Calculated properties

Mg4CeNdSi4 in No. 139
functional: DFT (PBEsol)
remark: doubtful
energy relative to the composition-weighted average of Mg2CeSi2 and Mg2NdSi2 in their P4/mmm forms: -0.386 meV/atom